Computed values

Crystal & Space group & System & Theory & Remark & Result & lab value \\
\hline
sodium lithium phosphide NaLi$_2$P & R3m & - & DFT (PBEsol) & - & bulk modulus K 26 GPa & - \\
Mg3RhGa2 & Immm & -1% uniaxial strain along [100] & MACE-MPA-0 (machine-learned potential) & doubtful: it relaxed to a cell whose proportions differ from the given one's by over 8% & energy difference ΔE with respect to the unstrained lattice 0.346 meV atom⁻¹; uniaxial stress σ (positive in tension) -0.624 GPa & - \\
In4SiO8 & C2/m & - & HSE06 hybrid DFT & doubtful & harmonic average of the effective mass of holes over crystal directions 7.295 m0 & - \\
As$_2$S$_3$ & C2/m & - & SevenNet-0+D3(BJ) (machine-learned potential) & - & ΔE$_f$ -0.19 eV/atom & As2S3 (phase not stated): formation enthalpy -20 kcal/mol (298 K) \\